crystal	case	theory	remark	result
hydroxylated α-cristobalite SiO2(101) (4.9 OH/nm², single silanols)	etch step (*CH2)SiF3 + HF(g) → *CH3 + SiF4(g) (HF breaking the last Si-C back bond), cell area 1.63 nm²	transition-state theory on HSE06-D3(BJ)//r2SCAN+rVV10 with a ωB97M-V cluster correction	r2SCAN+rVV10 missed its lab check on barriers	log10 of the rate of crossing the barrier in s⁻¹ (from the gas at 1 Torr, per free site, 25 °C) -21.5; log10 of the rate of crossing the barrier in s⁻¹ (from the gas at 1 Torr, per free site, 250 °C) -11.4; log10 of the rate of crossing the barrier in s⁻¹ (from the gas at 1 Torr, per free site, 600 °C) -5.9; log10 of the rate constant of crossing the barrier in s⁻¹ (from the adsorbed state, 25 °C) -20.7; log10 of the rate constant of crossing the barrier in s⁻¹ (from the adsorbed state, 250 °C) -6.7; log10 of the rate constant of crossing the barrier in s⁻¹ (from the adsorbed state, 600 °C) 0.7
hydroxylated (0001) surface of α-Al2O3 with a bridging OH density of 15.3 nm⁻²	reaction (O)2AlEt* + H2O → (O)2Al(OH)* + C2H6 (co-reactant's ligand exchange; following O-H* + AlEt3 → O-AlEt2* + C2H6 and then O-H* + O-AlEt2* → (O)2AlEt* + C2H6; the grafted Al is bonded to two O and one OH of the surface), 1.37 nm² supercell	transition-state theory on rev-vdW-DF2//r2SCAN+rVV10	r2SCAN+rVV10 missed its lab check on barriers	log10 of the rate of crossing the barrier in s⁻¹ (from the gas at 1 Torr, per free site, 100 °C) -2.3; log10 of the rate of crossing the barrier in s⁻¹ (from the gas at 1 Torr, per free site, 200 °C) -1.2; log10 of the rate of crossing the barrier in s⁻¹ (from the gas at 1 Torr, per free site, 300 °C) -0.5; log10 of the rate of crossing the barrier in s⁻¹ (from the gas at 1 Torr, per free site, 400 °C) 0.0; log10 of the rate constant of crossing the barrier in s⁻¹ (from the adsorbed state, 100 °C) 0.5; log10 of the rate constant of crossing the barrier in s⁻¹ (from the adsorbed state, 200 °C) 3.2